First-principles data

At the GGA-PBEsol level, rhombohedral copper scandium oxide shows a VRH shear modulus G of 46.16 GPa, an E_VRH of 125.5 GPa, a C11 of 217.1 GPa, a C12 of 72.31 GPa and a C13 of 108.6 GPa.